{"formula": "Al3Ta", "sg": "I4/mmm", "case": "Al on Ta's site paired with one Ta vacancy, D022 structure", "xc": "r2SCAN + transition-state theory with r2SCAN vibrations", "remark": "this method missed its lab check on diffusion in compounds", "log10 of the defect's own diffusion coefficient in cm²/s at 300 °C (along c)": -50.1}
{"formula": "rhodium silicide", "sg": "#62", "case": "silicon-on-rhodium-site plus rhodium monovacancy pair", "xc": "r2SCAN + transition-state theory with r2SCAN vibrations", "remark": "this method missed its lab check on diffusion in compounds; a lower path may exist", "log10 of the defect's own diffusion coefficient in cm²/s at 300 °C (along b)": -24.6}
{"formula": "Al adatom on Al/Nb-terminated D022 Al3Nb(112)", "case": "ideal truncation of the bulk crystal", "xc": "RPBE + transition-state theory with r2SCAN vibrations", "remark": "the same calculation in r2SCAN missed its lab check on pure metals' adatoms; uses lower magnetic states in which it wasn't relaxed", "log10 of the defect's own diffusion coefficient in cm²/s at 300 °C (along [11-1])": -4.0, "log10 of the surface mass-transport diffusivity δD in cm³/s at 100 °C (along [11-1], stoichiometric crystal)": -22.3, "log10 of the surface mass-transport diffusivity δD in cm³/s at 300 °C (along [11-1], stoichiometric crystal)": -17.9, "log10 of the surface mass-transport diffusivity δD in cm³/s at 400 °C (along [11-1], stoichiometric crystal)": -16.7}
{"formula": "palladium monosilicide", "sg": "#62", "case": "paired Pd and Si vacancies", "xc": "r2SCAN + transition-state theory with r2SCAN vibrations", "remark": "this method missed its lab check on diffusion in compounds; a lower path may exist", "log10 of the defect's own diffusion coefficient in cm²/s at 300 °C (along b)": -9.3}
{"formula": "atomic Nb adsorbed on the Si-terminated surface of (10-10)-oriented C40 NbSi2", "case": "surface atoms displaced to the lowest-energy structure found in the as-cut cell", "xc": "RPBE + transition-state theory with r2SCAN vibrations", "remark": "the same calculation in r2SCAN missed its lab check on pure metals' adatoms; its lowest form is Nb on Si's site plus Si adatom; a lower path may exist", "log10 of the defect's own diffusion coefficient in cm²/s at 300 °C (across [010])": -17.1, "log10 of the surface mass-transport diffusivity δD in cm³/s at 100 °C (across [010], stoichiometric crystal)": -51.7, "log10 of the surface mass-transport diffusivity δD in cm³/s at 300 °C (across [010], stoichiometric crystal)": -36.7, "log10 of the surface mass-transport diffusivity δD in cm³/s at 400 °C (across [010], stoichiometric crystal)": -32.6}
{"formula": "osmium monosilicide", "sg": "#221", "case": "Si vacancy", "xc": "PBEsol + transition-state theory with r2SCAN vibrations", "remark": "the same calculation in r2SCAN missed its lab check on diffusion in compounds", "log10 of the defect's own diffusion coefficient in cm²/s at 300 °C": -20.0}
{"formula": "Rh2Si", "sg": "Pnma", "case": "Rh-Si divacancy", "xc": "PBEsol + transition-state theory with r2SCAN vibrations", "remark": "the same calculation in r2SCAN missed its lab check on diffusion in compounds; a lower path may exist", "log10 of the defect's own diffusion coefficient in cm²/s at 300 °C (along b)": -11.6}
{"formula": "the Si adatom on Si/Ta-terminated C40 TaSi2(11-20)", "case": "ideal cut, lowest-energy termination", "xc": "PBEsol + transition-state theory with r2SCAN vibrations", "remark": "the same calculation in r2SCAN missed its lab check on pure metals' adatoms; this ideal face wouldn't be stable in equilibrium", "log10 of the defect's own diffusion coefficient in cm²/s at 300 °C (along [001])": -13.9}
{"formula": "ZrSi2", "sg": "Cmcm", "case": "Zr on Si's site paired with one Si vacancy", "xc": "PBEsol + transition-state theory with r2SCAN vibrations", "remark": "the same calculation in r2SCAN missed its lab check on diffusion in compounds; a lower path may exist", "log10 of the defect's own diffusion coefficient in cm²/s at 300 °C (along a)": -21.7}
{"formula": "Ni vacancy on Ni/Si-terminated fluorite NiSi2(110)", "case": "ideal truncation of the bulk crystal", "xc": "RPBE + transition-state theory with r2SCAN vibrations", "remark": "the same calculation in r2SCAN missed its lab check on pure metals' adatoms; its lowest form is Si vacancy plus Si on Ni's site; a lower path may exist; this ideal face wouldn't be stable in equilibrium", "log10 of the defect's own diffusion coefficient in cm²/s at 300 °C (along [-110])": -12.4}
{"formula": "Al4Ca", "sg": "#139", "case": "Al self-interstitial", "xc": "RPBE + transition-state theory with r2SCAN vibrations", "remark": "the same calculation in r2SCAN missed its lab check on diffusion in compounds", "log10 of the defect's own diffusion coefficient in cm²/s at 300 °C (in the basal plane)": -5.4}
{"formula": "Ni adatom on Ni/Si-terminated δ-Ni2Si(001)", "case": "most stable bulk-truncated termination", "xc": "RPBE + transition-state theory with r2SCAN vibrations", "remark": "the same calculation in r2SCAN missed its lab check on pure metals' adatoms; this ideal face wouldn't be stable in equilibrium", "log10 of the defect's own diffusion coefficient in cm²/s at 300 °C (across [010])": -10.5}
{"formula": "Al5W", "sg": "P6322", "case": "interstitial W", "xc": "RPBE + transition-state theory with r2SCAN vibrations", "remark": "the same calculation in r2SCAN missed its lab check on diffusion in compounds; its lowest form is W on Al's site plus Al interstitial; a lower path may exist; may depend on the cell's size", "log10 of the defect's own diffusion coefficient in cm²/s at 300 °C (along c)": -11.0}
{"formula": "Ru adatom on Ru/Si-terminated Pnma Ru2Si(010)", "case": "ideal truncation of the bulk crystal", "xc": "PBEsol + transition-state theory with r2SCAN vibrations", "remark": "the same calculation in r2SCAN missed its lab check on pure metals' adatoms; its lowest form is Ru on Si's site plus Si adatom; this ideal face wouldn't be stable in equilibrium", "log10 of the defect's own diffusion coefficient in cm²/s at 300 °C (along [100])": -9.3, "log10 of the surface mass-transport diffusivity δD in cm³/s at 100 °C (along [100], stoichiometric crystal)": -38.0, "log10 of the surface mass-transport diffusivity δD in cm³/s at 300 °C (along [100], stoichiometric crystal)": -28.3, "log10 of the surface mass-transport diffusivity δD in cm³/s at 400 °C (along [100], stoichiometric crystal)": -25.6}
{"formula": "single scandium adatom on the scandium/silicon-terminated (010) face of CrB-structured ScSi", "case": "most stable bulk-truncated termination", "xc": "r2SCAN + transition-state theory with r2SCAN vibrations", "remark": "this method missed its lab check on pure metals' adatoms; uses lower magnetic states in which it wasn't relaxed", "log10 of the defect's own diffusion coefficient in cm²/s at 300 °C (across [001])": -7.4, "log10 of the surface mass-transport diffusivity δD in cm³/s at 100 °C (across [001], stoichiometric crystal)": -53.9, "log10 of the surface mass-transport diffusivity δD in cm³/s at 300 °C (across [001], stoichiometric crystal)": -38.3, "log10 of the surface mass-transport diffusivity δD in cm³/s at 400 °C (across [001], stoichiometric crystal)": -34.0}
{"formula": "TiSi2", "sg": "Fddd", "case": "Ti vacancy, with a the shortest axis and c the longest", "xc": "PBEsol + transition-state theory with r2SCAN vibrations", "remark": "the same calculation in r2SCAN missed its lab check on diffusion in compounds", "log10 of the defect's own diffusion coefficient in cm²/s at 300 °C (along c)": -33.9}